{"compound": "a-InGaZnO4 at a low density of 4.75 g/cm³", "system": "Zn atom (bonded to 4 O; 3.32 Å from the defect) at an O vacancy (charge +2; the missing O was bonded to 2 In and 2 Zn; nearest metals Zn at 1.9 Å, Zn at 2.3 Å, In at 2.3 Å, In at 3.0 Å and Zn at 3.3 Å)", "method": "DFT-r2SCAN", "remark": "such values missed their lab check; a learned potential made the glass; the structure isn't a minimum in HSE06; includes a lasting rearrangement of the glass", "electric quadrupole interaction constant C_Q(⁶⁷Zn) [MHz]": 47.4, "asymmetry parameter η of the electric field gradient tensor": 0.68}